## WMo$_2$CrN$_4$ in P3m1, No. 156, Ti at the Cr position (site 2 of 2), doped with 25% titanium
DFT-r2SCAN results
electronic density of states near the Fermi level (within about 0.4 eV): 0.456 states/eV per atom

## Mo$_3$Co$_3$Al$_2$ (10-10) surface in R32, No. 155, 6.0-Å-thick slab
HSE12s results
vacuum work function: 4.4 eV

## Pt$_2$Ni$_3$ (110) surface in I4/mmm, No. 139, 5.7-Å-thick slab
DFT-PBEsol results
electronic density of states near the Fermi level (within about 0.2 eV): 1.759 states/eV per atom
spin polarization around the Fermi energy: -49.61 %
max. atomic spin moment m$_s$: 0.776 μ_B

## 1T-TaTe$_2$ in P-3m1, No. 164, two-dimensional structure, N = 4 layers
rVV10 results
electronic density of states near the Fermi level (within about 0.2 eV): 0.656 states/eV per atom

## Si$_5$C$_3$ in P3m1, No. 156
DFT (LDA) results
remark: doubtful: it includes the strain energy of another functional's geometry
E$_f$: 0.1 eV atom⁻¹

## MoInO$_4$ in Cmmm, No. 65
PET-OMat-S (machine-learned potential) results
arithmetic mean of the Voigt and Reuss shear moduli: 76.50 GPa
Young's modulus (Voigt–Reuss–Hill average): 200.5 GPa
ν (Hill average): 0.310
polycrystalline P-wave velocity: 6.758 km s⁻¹
aggregate shear-wave velocity V$_S$: 3.543 km s⁻¹
Debye temperature (elastic): 508.6 K

## K$_2$TeSe$_3$ in P2$_1$/c, No. 14, As at the Se position (site 3 of 3), substituted fraction x = 1/12
DFT-r2SCAN results
average distance from the dopant site to its nearest neighbor: 2.345 Å
change in average atomic volume: -1.259 %

## Mg$_2$PdGa$_8$ in Cmmm, No. 65, Cd at the Ga position (site 1 of 3), substituted fraction x = 1/24
DFT-r2SCAN results
energy of substitution: 0.1 eV